compound	symmetry	system	functional	remark	maximum zone-center phonon frequency (no LO-TO splitting) [1/cm]
FeHfInIr	F-43m, cubic	-1.2% biaxial strain in the (110) plane	DFT-PBEsol	without LO-TO splitting	227
Al2B3Ga2Sb7	I-4m2, tetragonal	-	DFT-PBEsol	without LO-TO splitting	513